DFT results

When cubic Rh3HfB in Pm-3m is calculated with r2SCAN+rVV10, the net magnetic moment is 0.00 μB/atom.
We ran r2SCAN+rVV10 on tetragonal PdCs2Cl4 in I4/mmm and found that its net magnetic moment is 0.00 μB/atom.
When tetragonal BiMg2I in I-42d is calculated with r2SCAN+rVV10, the net magnetic moment is 0.00 μB/atom.
When tetragonal MgK2Br4 in I4/mmm is calculated with r²SCAN, the net magnetic moment is 0.00 μB/atom.